Computed values

Compound & Space group & System & Functional & Remark & Result \\
\hline
Au2PdSn & I-4m2 & - & HSE06 & - & density of states within about 0.4 eV of the Fermi energy 0.361 states/eV per atom \\
NbPd14Al & P4/mmm & neutral Nb_Pd defect (site 1 of 5), 32-atom supercell & HSE06 & - & density of states within about 0.4 eV of the Fermi energy 0.484 states/eV per atom \\
Ta2Rh5Ni & Pbam & - & HSE06 & - & density of states within about 0.4 eV of the Fermi energy 0.473 states/eV per atom \\
LaZn5Ga7 & C2 & neutral La_Ga defect (next to 7 Ga, 1 La and 6 Zn), 26-atom supercell & PBEsol & - & density of states within about 0.4 eV of the Fermi energy 0.388 states/eV per atom \\
ZrNbSnS6 & P3m1 & - & r2SCAN+D3(BJ) & - & density of states within about 0.4 eV of the Fermi energy 0.258 states/eV per atom \\
V2MoCr & Fm-3m & neutral antisite vanadium on the molybdenum sublattice, 32-atom supercell & r2SCAN & - & density of states within about 0.4 eV of the Fermi energy 1.034 states/eV per atom \\
Nb4VSi3 & C2/c & - & BEEF-vdW & - & density of states within about 0.4 eV of the Fermi energy 0.625 states/eV per atom \\
CaHf4S8 & R-3m & - & PBEsol & - & density of states within about 0.4 eV of the Fermi energy 0.303 states/eV per atom \\
Hf3ZrCo2 & Pmc21 & Rh substituting for Co (next to 5 Hf and 2 Zr), 1 in 8 & BEEF-vdW & - & density of states within about 0.4 eV of the Fermi energy 0.804 states/eV per atom \\
CdSn3Te4 & P4/mmm & - & PBEsol & - & density of states within about 0.4 eV of the Fermi energy 0.191 states/eV per atom \\
Ca2Ir2GaSi & P4mm & Mg_Ca defect (8-fold site), substituted fraction x = 1/8 & SOGGA & - & density of states within about 0.4 eV of the Fermi energy 0.378 states/eV per atom \\
La5Cu4P4O4Cl2 & I4/mmm & neutral Cl-on-Cu antisite, 38-atom cell & r2SCAN & doubtful: the cell, or its vacuum, may be too small for this result & density of states within about 0.4 eV of the Fermi energy 0.165 states/eV per atom \\
NiPtAg4Cu10 & Pm & - & BLYP & - & density of states within about 0.4 eV of the Fermi energy 0.384 states/eV per atom \\
Zr5ZnSb3 & P63/mcm & neutral Zr_Zn defect, 36-atom supercell & r2SCAN & - & density of states within about 0.4 eV of the Fermi energy 0.567 states/eV per atom \\
MoRu5Co & P3m1 & W_Mo defect (next to 3 Co, 6 Mo and 3 Ru), with 25% tungsten & PBEsol & - & density of states within about 0.4 eV of the Fermi energy 0.966 states/eV per atom; spin polarization near the Fermi level -2.02 %; M_tot per cell 2.743 μ_B; maximum site-projected spin moment 1.190 μ_B \\
ordered ZrW0.5Mo1.5 & R-3m & - & HISS & - & density of states within about 0.4 eV of the Fermi energy 0.388 states/eV per atom \\
Sr2CaZn9 & C2/m & neutral V_Sr defect, 36-atom supercell & HSE06 & - & density of states within about 0.4 eV of the Fermi energy 0.399 states/eV per atom \\
TiPt3Te8 & P-3m1 & neutral Ti_Pt defect (site 1 of 2), 36-atom supercell & optPBE-vdW & - & density of states within about 0.4 eV of the Fermi energy 0.573 states/eV per atom \\
BaScP & P4/nmm & neutral V_Sc defect, 24-atom supercell & HSE06 & - & density of states within about 0.4 eV of the Fermi energy 0.665 states/eV per atom \\
Mg3Ga & Cmcm & - & vdW-DF3-opt1 & - & density of states within about 0.4 eV of the Fermi energy 0.329 states/eV per atom \\
Fe8Ga & I4/mmm & - & PBEsol & - & density of states within about 0.4 eV of the Fermi energy 1.001 states/eV per atom; spin polarization near the Fermi level 17.17 %; maximum site-projected spin moment 2.172 μ_B \\
MoPtNi6 & Fmmm & - & PBEsol & - & density of states within about 0.4 eV of the Fermi energy 1.219 states/eV per atom \\
Cu2InBi2Se2O4 & I4/mmm & Sn_In defect, substituted fraction x = 1/4 & r2SCAN+rVV10 & - & density of states within about 0.4 eV of the Fermi energy 0.209 states/eV per atom \\
Ba3FeSn2O9 & P-3m1 & Sr_Ba defect (site 2 of 2), substituted fraction x = 1/9 & r2SCAN & - & density of states within about 0.4 eV of the Fermi energy 0.100 states/eV per atom; spin polarization near the Fermi level 92.37 %; M_tot per cell 12 μ_B; maximum site-projected spin moment 3.450 μ_B \\